{"compound": "Ge2ZrTiO6", "space_group": "R3m", "system": "-2.4% uniaxial strain along [0001]", "method": "PBEsol", "energy relative to the unstrained cell [meV/atom]": 2.595, "uniaxial stress, positive in tension [GPa]": -2.395}
{"compound": "Y2Sc5GaN8", "space_group": "P4/mmm", "system": "-1% biaxial strain in the (001) plane", "method": "PBEsol", "energy relative to the unstrained cell [meV/atom]": 2.986, "mean in-plane stress, positive in tension [GPa]": -4.182}
{"compound": "SnSi₆C₃", "space_group": "Cm", "system": "shear strain of +5.4% between the [100] and [010] directions", "method": "PET-OMAD-S (machine-learned potential)", "energy relative to the unstrained cell [meV/atom]": 6.874, "shear stress [GPa]": 2.945}
{"compound": "La₃FeAl₂O₉", "space_group": "P4/mmm", "system": "(110) biaxial strain, ε = +2%", "method": "SevenNet-0 (machine-learned potential)", "energy relative to the unstrained cell [meV/atom]": 9.561, "mean in-plane stress, positive in tension [GPa]": 6.529}
{"compound": "YNi₂Si₂", "space_group": "I4/mmm", "system": "uniaxial strain ε = +0.8% along [100]", "method": "PET-OMat-S (machine-learned potential)", "energy relative to the unstrained cell [meV/atom]": 0.536, "uniaxial stress, positive in tension [GPa]": 1.454}
{"compound": "BaSrHf₂O₆", "space_group": "Amm2", "system": "under biaxial strain of +2% in the (001) plane, other dimensions fixed", "method": "LDA", "energy relative to the unstrained cell [meV/atom]": 13.81, "mean in-plane stress, positive in tension [GPa]": 8.060}
{"compound": "Zn₃CdS₂SeTe", "space_group": "Cm", "system": "under biaxial strain of +1.5% in the (001) plane, other dimensions fixed", "method": "Stillinger-Weber (force field)", "energy relative to the unstrained cell [meV/atom]": 5.784, "mean in-plane stress, positive in tension [GPa]": 2.504}
{"compound": "Sr₂FeTaO₆", "space_group": "P4/mmm", "system": "uniaxial strain ε = +1.5% along [100]", "method": "MACE-MPA-0 (machine-learned potential)", "energy relative to the unstrained cell [meV/atom]": 2.170, "uniaxial stress, positive in tension [GPa]": 3.459}